When ZnO [P63mc] (wurtzite structure, under a constant hydrostatic tension of 2 GPa, in tension along [0001], other stresses relaxed, stress and strain counted from the hydrostatic state) is calculated with r2SCAN, the transverse strain (along [2-1-10], at 15% tensile strain) is -3.2 %, the transverse strain (along [2-1-10], at 15.6% tensile strain) is -3.1 %, the transverse strain (along [2-1-10], at 16.2% tensile strain) is -3.0 % and the transverse strain (along [2-1-10], at 17.5% tensile strain) is -0.6 %.
We ran r2SCAN on ZnTe [F-43m] (in tension along [110], other stresses relaxed) and found that its transverse strain (perpendicular to the load and to [001], at 15% tensile strain) is 0.5 %, its transverse strain (perpendicular to the load and to [001], at 17.5% tensile strain) is 0.5 %, its transverse strain (perpendicular to the load and to [001], at 20% tensile strain) is 0.7 %, its transverse strain (perpendicular to the load and to [001], at 22.5% tensile strain) is 0.9 %, its transverse strain (perpendicular to the load and to [001], at 25% tensile strain) is 1.0 % and its transverse strain (perpendicular to the load and to [001], at 27.5% tensile strain) is 1.0 %.
When Mo2C [Pbcn] (ζ-Fe2N-type structure, axes a < c < b, in tension along [001], other stresses relaxed) is calculated with r2SCAN (remark: past the first instability in r2SCAN), the transverse strain (along [100], at 15% tensile strain) is -4.3 %, the transverse strain (along [100], at 17.5% tensile strain) is -4.9 %, the transverse strain (along [100], at 20% tensile strain) is -5.8 %, the transverse strain (along [100], at 22.5% tensile strain) is -6.6 %, the transverse strain (along [100], at 25% tensile strain) is -7.6 % and the transverse strain (along [100], at 27.5% tensile strain) is -8.7 %.
We ran r2SCAN on Ce1 O2 [Fm-3m] (cubic fluorite phase, [100] tensile loading, zero lateral and shear stresses) (remark: run without spin, though a magnetic state lies lower at the highest stress; past the first instability in r2SCAN) and found that its transverse strain (along [010], at 22.5% tensile strain) is -3.2 %, its transverse strain (along [010], at 25% tensile strain) is -3.3 %, its transverse strain (along [010], at 27.5% tensile strain) is -3.4 %, its transverse strain (along [010], at 30% tensile strain) is -3.4 %, its transverse strain (along [010], at 32.5% tensile strain) is -3.4 % and its transverse strain (along [010], at 35% tensile strain) is -3.4 %.
We ran r2SCAN on B1 P1 [F-43m] (tensile axis ∥ [110], all other σij = 0) and found that its transverse strain (along [001], at 15% tensile strain) is -3.2 %, its transverse strain (along [001], at 17.5% tensile strain) is -3.9 % and its transverse strain (along [001], at 20% tensile strain) is -4.7 %.
When Rh2 Si1 [Pnma] (structure type Co2Si, lattice parameters b < a < c, [100] tensile test under uniaxial stress conditions) is calculated with r2SCAN, the transverse strain (along [010], at 1% tensile strain) is -0.3 %, the transverse strain (along [010], at 2.5% tensile strain) is -0.6 %, the transverse strain (along [010], at 5% tensile strain) is -1.3 %, the transverse strain (along [010], at 7.5% tensile strain) is -2.1 %, the transverse strain (along [010], at 10% tensile strain) is -2.9 % and the transverse strain (along [010], at 12.5% tensile strain) is -3.8 %.
We ran r2SCAN on MgAl2O4 [Fd-3m] (spinel structure, in tension along [111], other stresses relaxed) and found that its transverse strain (perpendicular to the load and to [1-10], at 1% tensile strain) is -0.2 %, its transverse strain (perpendicular to the load and to [1-10], at 2.5% tensile strain) is -0.5 %, its transverse strain (perpendicular to the load and to [1-10], at 5% tensile strain) is -0.8 %, its transverse strain (perpendicular to the load and to [1-10], at 7.5% tensile strain) is -1.2 %, its transverse strain (perpendicular to the load and to [1-10], at 10% tensile strain) is -1.4 % and its transverse strain (perpendicular to the load and to [1-10], at 12.5% tensile strain) is -1.6 %.
When ZrO2 [P42/nmc] (tetragonal structure, in tension along [100], other stresses relaxed) is calculated with r2SCAN (remark: past the first instability in r2SCAN), the transverse strain (perpendicular to the load and to [010], at 2.5% tensile strain) is -0.2 %, the transverse strain (perpendicular to the load and to [010], at 5% tensile strain) is -0.2 %, the transverse strain (perpendicular to the load and to [010], at 7.5% tensile strain) is 0.1 %, the transverse strain (perpendicular to the load and to [010], at 10% tensile strain) is 0.4 %, the transverse strain (perpendicular to the load and to [010], at 12.5% tensile strain) is 1.2 % and the transverse strain (perpendicular to the load and to [010], at 15% tensile strain) is 2.4 %.
When an ordered alloy with S substituting for 1 of 8 P atoms in In1 P1 [F-43m] (In8P7S (F-43m), uncharged cell, stretched in the [111] direction with all other strains free to relax) is calculated with r2SCAN, the transverse strain (along [1-10], at 1% tensile strain) is -0.3 %, the transverse strain (along [1-10], at 2.5% tensile strain) is -0.7 %, the transverse strain (along [1-10], at 5% tensile strain) is -1.3 %, the transverse strain (along [1-10], at 7.5% tensile strain) is -1.8 %, the transverse strain (along [1-10], at 10% tensile strain) is -2.3 % and the transverse strain (along [1-10], at 12.5% tensile strain) is -2.6 %.
When an ordered alloy with As substituting for 1 of 16 Ru atoms in Ru [P63/mmc] (Ru15As (P-6m2), uncharged cell, stretched in the [0001] direction with all other strains free to relax) is calculated with r2SCAN (remark: run without spin, though a magnetic state lies lower at the highest stress), the transverse strain (perpendicular to the load and to [2-1-10], at 11.1% tensile strain) is -2.1 %, the transverse strain (perpendicular to the load and to [2-1-10], at 12.5% tensile strain) is -2.4 % and the transverse strain (perpendicular to the load and to [2-1-10], at 15% tensile strain) is -2.8 %.
When Co [Fm-3m] (tensile axis ∥ [110], all other σij = 0) is calculated with PBEsol (remark: past the first instability in PBEsol), the transverse strain (along [001], at 6.2% tensile strain) is -4.5 %, the transverse strain (along [001], at 7.5% tensile strain) is -5.6 %, the transverse strain (along [001], at 8.6% tensile strain) is -6.8 %, the transverse strain (along [001], at 10% tensile strain) is -8.3 % and the transverse strain (along [001], at 12.5% tensile strain) is -11.8 %.
We ran r2SCAN on TiAl [P4/mmm] (L10 structure, in compression along [110], other stresses relaxed) and found that its transverse strain (along [001], at 0.8% compressive strain) is 0.3 %, its transverse strain (along [001], at 2% compressive strain) is 0.8 %, its transverse strain (along [001], at 4% compressive strain) is 1.6 %, its transverse strain (along [001], at 6% compressive strain) is 2.4 %, its transverse strain (along [001], at 8% compressive strain) is 3.2 % and its transverse strain (along [001], at 10% compressive strain) is 4.2 %.
We ran r2SCAN on Nb [Im-3m] (tensile axis ∥ [111], all other σij = 0) and found that its transverse strain (along [1-10], at 25% tensile strain) is -6.8 % and its transverse strain (along [1-10], at 27.5% tensile strain) is -7.2 %.
We ran r2SCAN on InAs [F-43m] (under a constant hydrostatic tension of 2 GPa, in tension along [100], other stresses relaxed, stress and strain counted from the hydrostatic state) and found that its transverse strain (perpendicular to the load and to [010], at 30% tensile strain) is -5.7 %, its transverse strain (perpendicular to the load and to [010], at 32.5% tensile strain) is -6.2 %, its transverse strain (perpendicular to the load and to [010], at 35% tensile strain) is -6.7 %, its transverse strain (perpendicular to the load and to [010], at 37.5% tensile strain) is -7.5 % and its transverse strain (perpendicular to the load and to [010], at 40% tensile strain) is -8.6 %.
When C1 W1 [P-6m2] (WC structure, under uniaxial tensile stress along [0001]) is calculated with r2SCAN, the transverse strain (along [2-1-10], at 1% tensile strain) is -0.2 %, the transverse strain (along [2-1-10], at 2.5% tensile strain) is -0.4 %, the transverse strain (along [2-1-10], at 5% tensile strain) is -0.8 %, the transverse strain (along [2-1-10], at 7.5% tensile strain) is -1.1 %, the transverse strain (along [2-1-10], at 10% tensile strain) is -1.5 % and the transverse strain (along [2-1-10], at 12.5% tensile strain) is -1.8 %.
We ran r2SCAN on Si2 Ti1 [Cmcm] (C49 structure, axes a < c < b, uniaxial tension along [100], other stresses relaxed) (remark: past the first instability in r2SCAN) and found that its transverse strain (along [010], at 15% tensile strain) is -3.2 %, its transverse strain (along [010], at 17.5% tensile strain) is -4.4 %, its transverse strain (along [010], at 20% tensile strain) is -5.6 % and its transverse strain (along [010], at 22.5% tensile strain) is -7.1 %.